First-principles data

1. PtSSe (P$\bar{3}$m1, #164), P-3m1 order with 12% unlike pairs: r2SCAN+D3(BJ) (remark: doubtful) density of states within about 0.4 eV of the Fermi energy 0.165 states/eV per atom
2. KNaGeAs2 (Ima2), -1.5% biaxial strain in the (001) plane: GGA-PBE longest As–X distance (X = first-shell neighbor) 2.483 Å, lattice strain perpendicular to the (001) planes 1.222 %